DFT results

We ran hybrid DFT (HSE06) on ZnHg$_2$Se$_2$I$_2$ [C2] and found that its calculated E$_g$^dir is 2.08 eV and its calculated E$_g$^SOC is 1.95 eV.